First-principles data

r2SCAN, for the best-conducting or the mean polarisation gives La$_{2}$Cu$_{2}$In (P4/mbm, tetragonal) (remark: above a zero of ε1 at 1.83 eV that is too damped to count) an E$_{pl}$ of the lowest plasmon mode (best-conducting or average polarization) of 11.94 eV.

r2SCAN gives the (001) surface of ZrGe2 (Cmcm) a WF of 4.24 eV.

HSE06+D3 gives tetradymite-type Sb2Te2Se (R-3m) a magnetization M of 0.00 μB per atom.

When SiC (F-43m) is measured, the band gap is 2.36 eV (3C, approximate). GW (G₀W₀@r2SCAN) predicts that 3C-SiC (F-43m) has a calculated band gap of 2.57 eV.

the Boltzmann equation for a metal (r2SCAN, scaled by Ziman's formula, with PBEsol's spin-orbit correction) gives Si$_{3}$Te$_{4}$ (R$\bar{3}$m, rhombohedral) an electrical resistivity due to phonon scattering at 77 K in the Ziman approximation, using r2SCAN with any correction for spin-orbit interaction of 14.03 micro-ohm cm.

r2SCAN+rVV10 predicts that PbAl2Br8 (C2/m) has a formation energy of -1.19 eV per atom.

Meep, on r2SCAN predicts that Y2BiO2 (I4/mmm) has a 365 nm extinction ratio as a wire-grid polarizer of 11.6 dB and a wire-grid polarizer transmittance at 365 nm of 77 %.

r2SCAN+rVV10 predicts that the (10-1) surface of Ba2Cd2As3 (C2/m) has an ionization potential of 3.39 eV.

derived from AMSET without the carriers' screening of phonons (r2SCAN's bands fitted to HSE06's, with spin-orbit coupling), and from the phonons' Boltzmann equation (r2SCAN) predicts that Mg$_{2}$SnSiP$_{4}$ (I$\bar{4}$, tetragonal) has a dimensionless figure of merit at 900 K, optimized over hole concentration, with the phonon thermal conductivity scaled from 300 K of 0.357.

r2SCAN+rVV10 predicts that Cd$_{3}$Zn$_{2}$TeSe$_{4}$ (C2, monoclinic) has a mass density of 5.62 g/cc, an energy relative to competing phases of 17 meV per atom and a cohesion energy of 2.77 eV per atom.

linear response in r2SCAN gives Er$_{3}$AlC$_{3}$ (Pmma, orthorhombic) a λ$_{e}$-ph of 0.33.

time-dependent r2SCAN predicts that UZrC$_{2}$ (R$\bar{3}$m, rhombohedral) has a main peak position of the TDDFT energy-loss function of 20.1 eV.

at 0 K, r2SCAN+rVV10 gives Te$_{2}$SeO$_{7}$ (Pmn2$_{1}$, orthorhombic) a largest clamped electro-optic coefficient of 6.57 pm/V, a max. n³r^S of 52.9 pm/V and a n³r^S/ε in the optimum orientation (ε ∥ applied field) of 3.49 pm/V.

r2SCAN gives Na$_{5}$Pd$_{2}$Tl$_{5}$ (C2/m, monoclinic) an incompressibility of 28 GPa.

r2SCAN predicts that ZnBeSi$_{2}$N$_{4}$ (Pc, monoclinic) has a formation energy of -1.15 eV per atom.

a model fitted to full electron-phonon transport (PBEsol, on bands fitted to HSE06's) predicts that BaPdS$_{2}$ (Cmcm, orthorhombic) (carriers: electrons) has an n-type PF_max (averaged over directions, model fitted to full electron-phonon matrix elements) of 2.4 μW/(cm K²).

HSE06 gives Ba(BF4)2 (C2/m) a calculated band gap of 10.76 eV.

r2SCAN+rVV10 predicts that BaMg5Bi4 (P-3m1) has a magnetization M of 0.00 μB per atom.

r2SCAN predicts that the (100) surface of LaZn$_{3}$As$_{3}$ (Pnma, orthorhombic) has an ionization potential of 4.58 eV.

HSE06 gives Pb$_{2}$Bi$_{2}$Se$_{5}$ (P$\bar{3}$m1, trigonal) a calculated smallest valence-to-conduction band separation at the same k-point of 0.74 eV.

r2SCAN+D4 predicts that ZrTi$_{4}$N$_{2}$ (R$\bar{3}$m, rhombohedral) has a formation energy of -1.19 eV per atom.

Boltzmann equation in r2SCAN gives Cu2HgIn2S5 (Cm) a r2SCAN BTE coherent share of κ$_{lat}$ at 300 K of 7.53 % and an average phonon broadening relative to mode frequency at 300 K from the BTE with the r2SCAN functional of 3.39 %.

r2SCAN gives SrPtZn (Pnma, orthorhombic) a mass density of 8.86 g/cc, an energy relative to competing phases of 7 meV per atom, a cohesion energy of 3.75 eV per atom and a N(E$_{F}$) of 0.30 per eV per atom.

r2SCAN gives KLiBaZnF$_{6}$ (F$\bar{4}$3m, cubic) a cell volume per atom of 13.0 Å³/atom.